Calculated properties

Crystal, Space group, Case, Theory, Result, experiment
Li3IrPd2, "P-6m2, no. 187", -, r2SCAN meta-GGA, ratio of the largest to the smallest principal resistivity 36.62; Drude relaxation time at room temperature (r2SCAN) 21.1 fs; r2SCAN resistivity of a square wire of width 8 nm at room temperature 8.7 micro-ohm cm, -
BaHfS3, "I4/mcm, no. 140", -, r2SCAN+rVV10, ΔE_f -2.16 eV atom⁻¹, -
NaCoO2, P63/mmc, temperature: 300, DFT (PBEsol), "largest eigenvalue of the κ_l tensor at room temperature (Peierls–Boltzmann equation, DFT-PBEsol) 43.59 W m⁻¹ K⁻¹; average lattice thermal conductivity of the isotopically pure crystal at room temperature (BTE, PBEsol) 31.68 W m⁻¹ K⁻¹; τ_4ph⁻¹/τ_tot⁻¹ of heat-carrying modes (300 K, BTE, PBEsol) 8 %; phonon mean free path at 50% cumulative lattice thermal conductivity at room temperature (BTE, PBEsol) 35.3 nm", -
ScCoH4, Cmcm, -, r2SCAN meta-GGA, average volume per atom 7.1 Å³ per atom, -
Pb2HgO2Br2, "C2/m, no. 12", -, r2SCAN+rVV10, ε(0) 22.3, -
BiSeI, "Pnma, no. 62", -, G0W0 with spin-orbit coupling, calculated energy band gap 1.61 eV, optical gap 1.28 eV (optical absorption)
Sr(PF6)Cl, "P4/nmm, no. 129", -, HSE06 hybrid DFT, calculated energy band gap 7.47 eV, -
BeSnF4, "Pmn21, no. 31", -, DFT (PBEsol), ΔE_f -2.74 eV atom⁻¹, -
TlAuZrTe3, "Cmc21, no. 36", -, r2SCAN meta-GGA, average volume per atom 30.3 Å³ per atom, -
CsSCN, "Pnma, no. 62", -, HSE06 hybrid DFT, calculated energy band gap 5.52 eV, -
GeBrF, "Aem2, no. 39", -, r2SCAN+D4, magnetic moment per atom 0.00 μ_B/atom, -
WSi2P4, "P63/mmc, no. 194", -, r2SCAN+rVV10, crystal density 4.64 g/cc; energy above the convex hull of competing phases -10 meV atom⁻¹; cohesive energy per atom 4.89 eV atom⁻¹, -
MgAg4, "I4/m, no. 87", -, "phonons alone in PBEsol, at 300 K", electron MFP at room temperature 32.9 nm, -
CuBe, "Pm-3m, no. 221", -, isotropic Eliashberg theory in PBEsol, isotropic Eliashberg T_c 0.0 K, -
half-Heusler ScNiBi, F-43m, -, r2SCAN+rVV10, effective mass of electrons 0.73 mₑ, -
CH3NH3F, R3m, -, r2SCAN+rVV10, crystal density 1.16 g/cc; energy above the convex hull of competing phases 68 meV atom⁻¹; cohesive energy per atom 3.69 eV atom⁻¹, -